Task: estimate the PBEsol result for bismuth disulfide (P1̄, no. 2).
Answer: cell parameter a 4.033 Å, b lattice parameter 5.558 Å, lattice parameter c 7.698 Å, density 5.759 g/cm^3, average nearest-neighbor distance ⟨dNN⟩ 2.453 Å and mean nearest-neighbour (NN) separation for sulfur 2.369 Å

Task: estimate the r2SCAN+SOC result for Au1 Cu3 Zn4 (P4/mmm, no. 123).
Answer: volume per atom 13.2 Å³/atom

Q: What does PBEsol give for Al1 Fe1 Ge1 (P4/nmm, no. 129)?
A: The minimum optical phonon frequency ω_min at the Γ point (imaginary modes negative) is 152.0 1/cm.

Task: estimate the PBEsol result for Al1 Ga2 N4 Sc1 (Pmm2, no. 25) (ε_[100] = +1%, uniaxial).
Answer: volume per atom 11.9 Å³/atom